| compound | symmetry | system | theory | remark | defect formation energy [eV] |
|---|---|---|---|---|---|
| MgZrTa2O8 (magnesium zirconium tantalum oxide) | P2 | V_O× (site 1 of 4), supercell size: 24 atoms, reference: pure elements | r²SCAN | - | 7.03 |
| YZnIn2 intermetallic | P4/mmm | Zn_In×, supercell size: 32 atoms, reference: pure elements | PET-MAD-S 1.6 (machine-learned potential) | - | 0.40 |
| HSbS2 | P-1 | V_Sb×, supercell size: 32 atoms, reference: pure elements | r2SCAN+D3(BJ) | - | 2.78 |
| Lu2Ti2O7 | C2/m | neutral Ti vacancy, 33-atom cell, from the pure elements | r²SCAN | - | 16.66 |
| RuTlOCl4 | - | V_Tl× in a sheet, supercell size: 28 atoms, reference: pure elements | GGA-PBEsol | - | 2.12 |
| FeCoSb4 | P2/m | neutral Fe-on-Sb antisite (next to 2 Co and 1 Fe), 24-atom cell, from the pure elements | GGA-PBEsol | - | 2.76 |
| Nb5Ru intermetallic | P4/mmm | V_Nb× (site 1 of 3), 24-atom host supercell, Nb-rich regime | vdW-DF3-opt2 | - | 3.28 |
| ordered Mg0.125Cd0.875Te | Fmm2 | V_Te× (site 4 of 4), supercell size: 32 atoms, reference: pure elements | r2SCAN+rVV10 | - | 2.99 |
| Pt3NiCuAl3 | R3 | neutral Pt-on-Al antisite, 32-atom cell, from the pure elements | r²SCAN | - | 1.69 |
| TaRu2Rh intermetallic | P4/mmm | Rh_Ru×, supercell size: 32 atoms, reference: pure elements | GGA-PBEsol | - | -0.59 |
| ordered FeTe1.5Se0.5 | Pm | Se_Te× (site 2 of 3), supercell size: 24 atoms, reference: pure elements | AM05 | doubtful: it includes the strain energy of another functional's geometry | 0.03 |
| ScRh2NiB (scandium rhodium nickel boride) | P4/mmm | V_Rh×, supercell size: 30 atoms, reference: pure elements | r²SCAN | - | 1.86 |